DFT results

DFT (PBEsol) run on MnVO4 in Cmmm, (100) surface, 12.6 Å film finished: mean nearest-neighbour distance = 1.829 Å, vertical distance between the film's topmost and bottommost nuclei = 12.17 Å, separation of the closest pair of atoms = 1.729 Å
DFT (PBE) run on monoclinic CuGaSeTe(010) surface in Cc, monoclinic, 8.3 Å thin film finished: mean nearest-neighbour distance = 2.451 Å, vertical distance between the film's topmost and bottommost nuclei = 6.864 Å, separation of the closest pair of atoms = 2.356 Å
DFT (PBEsol) run on B2 ruthenium monosilicide(110) surface, 4.1 Å thin film finished: mean nearest-neighbour distance = 2.464 Å, vertical distance between the film's topmost and bottommost nuclei = 2.006 Å, separation of the closest pair of atoms = 2.464 Å
DFT (PBE) run on CdI2-type nickel ditelluride(10-10) surface, 10.0 Å thin film finished: mean nearest-neighbour distance = 2.551 Å, vertical distance between the film's topmost and bottommost nuclei = 8.808 Å, separation of the closest pair of atoms = 2.542 Å
DFT (PBEsol) run on tetragonal CsTlClI(110) surface in P4mm, tetragonal, 17.1 Å thin film finished: mean nearest-neighbour distance = 3.134 Å, vertical distance between the film's topmost and bottommost nuclei = 13.69 Å, separation of the closest pair of atoms = 2.838 Å
rev-vdW-DF2 run on hexagonal boron monoarsenide (BAs) in P63/mmc, hexagonal, 2D form, 2-layer finished: mean nearest-neighbour distance = 1.956 Å, vertical height h between the lowest and highest atoms = 3.713 Å, average spacing between neighboring layers = 3.710 Å
DFT (LDA) run on ZnTiMoO6 in Cm, (010) surface, 3.7 Å film finished: mean nearest-neighbour distance = 1.792 Å, vertical distance between the film's topmost and bottommost nuclei = 2.378 Å, separation of the closest pair of atoms = 1.713 Å
DFT (PBE) run on AlIn in P4/mmm, (101) surface, 12.9 Å film finished: mean nearest-neighbour distance = 2.971 Å, vertical distance between the film's topmost and bottommost nuclei = 10.74 Å, separation of the closest pair of atoms = 2.815 Å
DFT (r2SCAN) run on α-elemental tantalum(110) surface, 11.6 Å thin film finished: mean nearest-neighbour distance = 2.793 Å, vertical distance between the film's topmost and bottommost nuclei = 9.124 Å, separation of the closest pair of atoms = 2.776 Å
PBE+D3(BJ) run on 1T-hafnium(IV) selenide in P-3m1, trigonal, 2D form, thickness 1 layer finished: mean nearest-neighbour distance = 2.675 Å, vertical height h between the lowest and highest atoms = 3.173 Å, unit cell dimension a = 3.731 Å
DFT (PBE) run on trigonal SnSi5C6(10-10) surface in P31m, trigonal, 14.3 Å thin film finished: mean nearest-neighbour distance = 1.882 Å, vertical distance between the film's topmost and bottommost nuclei = 13.17 Å, separation of the closest pair of atoms = 1.766 Å
DFT (PBEsol) run on tetragonal GaAl4As5(100) surface in I-4, tetragonal, 13.5 Å thin film finished: mean nearest-neighbour distance = 2.478 Å, vertical distance between the film's topmost and bottommost nuclei = 12.49 Å, separation of the closest pair of atoms = 2.434 Å
DFT (PBEsol) run on anatase (titanium(IV) oxide), (110) face, 5.3 Å thin film finished: mean nearest-neighbour distance = 1.810 Å, vertical distance between the film's topmost and bottommost nuclei = 4.358 Å, separation of the closest pair of atoms = 1.784 Å
DFT (PBEsol) run on tetragonal SrTiO3 in I4/mcm, (100) surface, 8.2 Å film finished: mean nearest-neighbour distance = 1.997 Å, vertical distance between the film's topmost and bottommost nuclei = 7.526 Å, separation of the closest pair of atoms = 1.760 Å
rev-vdW-DF2 run on scacchite (manganous chloride), 2D form, 3-layer (remark: not the ground state) finished: mean nearest-neighbour distance = 2.531 Å, vertical height h between the lowest and highest atoms = 14.48 Å, average spacing between neighboring layers = 5.843 Å
DFT (PBE) run on trigonal In2AlP2As(11-20) surface in P3m1, trigonal, 8.3 Å thin film finished: mean nearest-neighbour distance = 2.473 Å, vertical distance between the film's topmost and bottommost nuclei = 6.838 Å, separation of the closest pair of atoms = 2.336 Å